the intermediate in the aqueous cleavage of the Si-C bond of Si(OH)F2-CH2SiH3 (a cluster model of SiC or SiCO) by NH2O⁻, 3 further explicit waters, etchant at 1 mol/L, associative path; at this point: adduct; ωB97M-V/SMD//B3LYP-D4; Si-C WBO (bond to leaving group) 0.67; IAO partial charge of the central Si 1.79 e; leaving-carbon IAO charge -1.10 e
first transition state in the aqueous cleavage of the Si-C bond of Si(OH)3-CF3 (a cluster model of a low-k film, as made or after a plasma) by HF2⁻, 3 further explicit waters, etchant at 1 mol/L, associative path; at this point: Si-F forms and H transfer; ωB97M-V/SMD//B3LYP-D4; Si-C WBO (bond to leaving group) 0.64; IAO partial charge of the central Si 1.76 e; leaving-carbon IAO charge 0.56 e; Si-F WBO (bond being formed) 0.20
Si(OH)3–C6H5 in aqueous solution, starting structure, before any attack on the bond at the dash; ωB97M-V/SMD//B3LYP-D4; Si-C WBO (bond to leaving group) 0.75; IAO partial charge of the central Si 1.85 e; leaving-carbon IAO charge -0.47 e; E_HOMO -9.452 eV; LUMO energy level (E_LUMO, potentially a diffuse state) 0.695 eV
the second intermediate in the aqueous cleavage of the Si-C bond of SiF3-CH2NH2 (a cluster model of a low-k film, as made or after a plasma) by F⁻, 3 further explicit waters, etchant at 1 mol/L, associative path; at this point: adduct; ωB97M-V/SMD//B3LYP-D4; Si-C WBO (bond to leaving group) 0.63; IAO partial charge of the central Si 1.87 e; leaving-carbon IAO charge -0.58 e; Si-O WBO (newly formed bond) 0.54
TS2 of aqueous HF2⁻ etching of the Si-C bond in Si(OH)3-CH3, a low-k organosilicate glass cluster, 6 further explicit waters, etchant at 1 mol/L, associative path; at this point: Si-C breaks and H transfer; ωB97M-V/SMD//B3LYP-D4; Si-C WBO (bond to leaving group) 0.40; IAO partial charge of the central Si 1.86 e; leaving-carbon IAO charge -0.94 e
transition state in the aqueous cleavage of the Si-C bond of Si(OSiH3)2(OH)-CH3 (a cluster model of a low-k organosilicate) by H3PO4, 3 further explicit waters, etchant at 1 mol/L, direct path with no adduct; at this point: Si-O forms, Si-C breaks and 3 H transfers; ωB97M-V/SMD//B3LYP-D4; Si-C WBO (bond to leaving group) 0.46; IAO partial charge of the central Si 1.82 e; leaving-carbon IAO charge -0.87 e; Si-O WBO (bond being formed) 0.48
the first transition state in the aqueous cleavage of the Si-C bond of SiF3-CH2NH2 (a cluster model of a low-k film, as made or after a plasma) by water, 3 further explicit waters, in pure water, associative path; at this point: Si-O forms and H transfer; ωB97M-V/SMD//B3LYP-D4; Si-C WBO (bond to leaving group) 0.80; IAO partial charge of the central Si 1.95 e; leaving-carbon IAO charge -0.59 e; Si-O WBO (bond being formed) 0.23
first intermediate in the aqueous cleavage of the Si-C bond of SiF3-CH2SiH3 (a cluster model of SiC or SiCO) by NH2O⁻, 3 further explicit waters, etchant at 1 mol/L, associative path; at this point: adduct; ωB97M-V/SMD//B3LYP-D4; Si-C WBO (bond to leaving group) 0.74; IAO partial charge of the central Si 1.89 e; leaving-carbon IAO charge -1.13 e; Si-O WBO (newly formed bond) 0.68